- FeCoNi<sub>4</sub>(110) surface (Pmm2), 6.0 Å film: HSE (remark: doubtful) near-E<sub>F</sub> spin polarization -25.00 %
- PtBr<sub>2</sub>I<sub>2</sub> (P-1), neutral I vacancy defect (VI) (site 1 of 2), 30-atom cell, from the pure elements: DFT-LDA (remark: doubtful: it includes the strain energy of another functional's geometry) E<sub>f</sub> 2.45 eV
- Pb5SnS4Se2 (P-3m1), (10-10) surface, 10.9 Å film: GGA-PBEsol E<sub>vac</sub> − E<sub>CBM</sub> 4.09 eV
- Hf3NiGe2 (Pnma), (100) surface, 5.3 Å film: vdW-DF3-opt2 E<sub>vac</sub> − E<sub>F</sub> 4.44 eV
- Mn2PtNi9 (P-3m1): GGA-PBEsol frequency of the lowest Γ-point optical mode (negative values denote imaginary frequencies) 102.4 cm⁻¹
- AgCd<sub>2</sub>GaO<sub>4</sub> (Aem2): DFT-LDA (remark: doubtful: it includes the strain energy of another functional's geometry) ΔH<sub>f</sub> -1.20 eV/atom
- YAgZrS4 (Imma), neutral S vacancy (next to 1 Ag, 1 Y and 2 Zr), 28-atom cell, from the pure elements: rMS-RPBEl (remark: doubtful: it includes the strain energy of another functional's geometry) E<sub>f</sub> 2.85 eV
- MoSeTe, Bi dopant on a Te site (BiTe) in a sheet, 1 in 12: r2SCAN+D3(BJ) ionization potential (IP) 5.05 eV
- B<sub>2</sub>PSb(11-20) surface (R3m), 6.9 Å film: rSCAN (remark: doubtful: it includes the strain energy of another functional's geometry) specific surface energy 1.19 J m⁻²
- Cu<sub>2</sub>GeS<sub>3</sub> (Imm2), Se dopant on a S site (SeS) (next to 3 Cu and 1 Ge), 1 in 15: GGA-PBEsol energy of substitution 0.38 eV
- ScAu2Si (Cmcm), (001) surface, 3.5 Å film: HSE average DOS within approximately ±0.2 eV of the Fermi level 0.637 states/eV per atom
- Pd2InF8 (C2/m), O substituting for F (site 3 of 3), 1 in 24: GGA-PBEsol (remark: doubtful: the average over energy may be far from the value at the Fermi level itself, and can even change the other way) average DOS within approximately ±0.4 eV of the Fermi level 0.333 states/eV per atom